Simulation summary

- Nb2Pt3S8Se2 [P-3m1, trigonal], neutral antisite S on the Nb sublattice, 45-atom cell, μ_i = μ_i(pure element): optB88-vdW (remark: doubtful: it includes the strain energy of another functional's geometry) formation energy E_f 3.9 eV
- Sc3CoAu2 [P4/mmm, tetragonal]: PET-OMat-S (machine-learned potential) ΔH_f -0.7 eV atom⁻¹
- SrMg5In2 [Immm, orthorhombic], neutral antisite Mg on the In sublattice, 24-atom cell, μ_i = μ_i(pure element): mBEEF (remark: doubtful: it includes the strain energy of another functional's geometry) formation energy E_f 1.1 eV
- Sc2Cu2Zn [P4/mbm, tetragonal], Ag atom occupying a Zn lattice site, 1 out of 6: r²SCAN mean density of states in a window of roughly ±0.4 eV centred on E_F 0.739 states/eV per atom